* α-quartz SiO2, B at an interstitial site, charge +2, spin 1/2, about C1 symmetry, nucleus: O with 1 B at 1.52 Å and 2 Si at 1.70 to 1.75 Å, 1.52 Å from the atom with the most spin: r²SCAN on HSE06 geometries (remark: this charge is never the stable one; in a test radical the isotropic part was over 25% off the all-electron value) isotropic ¹⁷O hyperfine coupling a -53.3 MHz, axial ¹⁷O hyperfine coupling b (A∥ = a + 2b) -8.50 MHz
* amorphous In-Ga-Zn-O (In:Ga:Zn = 1:1:2), O atom (bonded to 1 Ga and 2 Zn; 2.70 Å from the defect) at an O vacancy (charge 0; the missing O was bonded to 1 In and 2 Zn; nearest metals In at 1.8 Å, Zn at 1.8 Å, Zn at 2.2 Å, Zn at 2.8 Å and In at 3.4 Å): r²SCAN (remark: not checked against measurements; a learned potential made the glass; with the core hole its sign may differ) initial-state O 1s binding-energy shift (relative to its element's mean in the defect-free film) 0.22 eV, initial-state O 1s binding-energy shift (relative to the same atom without the defect) 0.29 eV
* zinc-blende-type AlN alloyed with Er at a cation fraction of 25%, stress-free, Al36Er12N48 SQS supercell, one configuration: HSE06 on r²SCAN+rVV10 geometries (remark: not checked against measurements; 4f levels left out) highest filled level relative to the wurtzite phase's (aligned at the anions) -0.10 eV, lowest empty level relative to the wurtzite phase's (aligned at the anions) -0.39 eV
* dissociation of adsorbed TiCl4 into TiCl3* and Cl* on Si-terminated C54 TiSi2(111): harmonic transition-state theory on RPBE//rev-vdW-DF2 log10 of the backward rate constant in s⁻¹ (300 °C, per site at unit coverages) 8.9, log10 of the reaction probability per collision from the gas (300 °C) -9.7
* gas-phase reaction Pt(hfac)2 → Pt(hfac) + hfac, hfac: hexafluoroacetylacetonato: a collision-limit estimate on ωB97M-V//PBE0-D3(BJ) (remark: not checked against measurements) log10 of an upper bound on the high-pressure rate constant in s⁻¹ (200 °C) -27.8, log10 of an upper bound on the high-pressure rate constant in s⁻¹ (300 °C) -18.9, log10 of an upper bound on the high-pressure rate constant in s⁻¹ (400 °C) -12.7
* the aqueous equilibrium [Zn(NH3)3(H2O)3]²⁺ + NH3 ⇌ [Zn(NH3)4]²⁺ + 3 H2O: LC-ωPBE-D3(BJ)/SMD//B3LYP-D4 with no outer waters (remark: the same calculation in ωB97M-V/SMD missed its lab check; the method's mean absolute error on like measurements is 8.8 log units) log10 of the binding constant at 25 °C 11.6
* hydroxylated wurtzite ZnO(0001) surface at a bridging OH coverage of 5.6 nm⁻², band of the skeletal bend at Mo bonded to Cl and four O (mixed with the Zn-O stretch of OH bonded to Mo and Zn; the lower in wavenumber of 2 such; one mode per cell) at the reacting site after the step O-H* + MoO2Cl2 → O-MoO2Cl* + HCl, 1.1 nm² per periodic cell: r²SCAN+rVV10 (remark: the slab has an unscreened polarization field; the product may have lower forms) share of the named motion in the band 51 %
* Cu(111) + 9.1 Cl/nm² (adsorbed on the bare surface), reaction Cl(g) → Cl(surface), 0.66 nm² slab cell: r²SCAN+rVV10 (remark: this method missed its lab check) mean reaction energy (from zero up to this coverage) -3.24 eV
* HfO2(-111) (monoclinic, clean surface), N atom (bonded to 2 C and Hf, and to Hf of the surface; one of 2 alike) of intact adsorbed Hf(NEtMe)4, adsorbate coverage of 0.76 per nm²: HSE06 ΔSCF on r²SCAN+rVV10 geometries (remark: not checked against measurements) core-level N 1s binding-energy shift (relative to N bonded to 2 C and Hf in gaseous Hf(NEtMe)4) 0.01 eV
* As substituting for Si at the Σ7 (321)[-111] symmetric tilt grain boundary in diamond-cubic Si, charge +1, one solute atom per 1.66 nm²: r²SCAN (remark: not checked against measurements; no finite-size charge correction) segregation energy from a substitutional site in bulk Si (negative if bound) (most stable site) -0.31 eV
* YNi2 (Fd-3m), r2SCAN structure: r²SCAN + SOC product ρλ of resistivity and mean free path (constant mean free path) 23.0 ×10⁻¹⁶ Ω m²
* SiF3I adsorbed on Si-terminated IrSi(011) (axes b < a < c): RPBE//rev-vdW-DF2 (remark: the same calculation in rev-vdW-DF2 missed its lab check) adsorption energy (negative if bound) 0.24 eV, formation energy (against HF(g), SiH4(g), HI(g) and H2(g)) -3.74 eV
* amorphous gallium zinc oxide with an atomic Ga:Zn ratio of 1:5, Zn atom (neighbours O at 1.93, 1.93 and 2.01 Å; H at 1.78 Å; nearest metal Zn at 2.71 Å; 1.78 Å from the defect) at an O vacancy holding one H (charge +1; as H on metal; the missing O was bonded to 4 Zn; nearest metals Zn at 1.8 Å, Zn at 1.9 Å, Zn at 1.9 Å, Zn at 2.7 Å and Ga at 3.8 Å): r²SCAN (remark: such values missed their lab check; a learned potential made the glass) quadrupole coupling C_Q of ⁶⁷Zn -15.2 MHz, field-gradient asymmetry η 0.39
* gas-phase dissociative electron attachment e⁻ + InH2(OMe) → InH(OMe) + H⁻: CCSD(T)//ωB97X-D3(BJ) (remark: not checked against measurements) thermochemical threshold energy at 0 K 2.24 eV
* H-covered Si0.5Ge0.5(100)-(2×1) in which both atoms of every dimer carry one H each, AsH3 adsorbed, in-plane cell area 1.22 nm²: HSE06-D3(BJ)//r²SCAN+rVV10 (remark: not checked against measurements; one random arrangement of the alloy) molecular adsorption energy (negative if bound) -0.36 eV
* Mo(110) precovered with 0.5 ML O in threefold hollow sites (2×1), with 14.3 F/nm² then adsorbed, removal of one surface atom as MoF(g), 1.12 nm² slab cell: r²SCAN+rVV10 (remark: not checked against measurements; a rebuilt layer, which a real surface needn't reach; an upper bound) removal energy (at the easiest site found, with any ligands taken from the surface) 5.66 eV